DFT results

We ran LDA (Quantum ESPRESSO, on a learned potential's structure) on variant 2 of the Ru (10-15) GB and found that its interfacial energy of the grain boundary is 2.13 J m-2.
When a Σ13(510) copper grain boundary is calculated with r2SCAN meta-GGA, the interfacial energy of the grain boundary is 0.954 J m-2, the grain-boundary free volume is 0.253 Å and the resistance-area product is 0.1091 fΩ m².
We ran PET-MAD (a learned potential, grain ang: 20, relaxed ang: 15) on a clean Σ9(221) boundary in molybdenum and found that its interfacial energy of the grain boundary is 2.00 J m-2 and its grain-boundary free volume is 0.197 Å.
When a clean Σ9(114) boundary in rhodium is calculated with PET-MAD (a learned potential), the interfacial energy of the grain boundary is 1.08 J m-2 and the grain-boundary free volume is 0.189 Å.
We ran r2SCAN meta-GGA on the Σ = 27 (115) iridium grain boundary and found that its interfacial energy of the grain boundary is 1.67 J m-2, its grain-boundary free volume is 0.336 Å and its resistance-area product is 0.5952 fΩ m².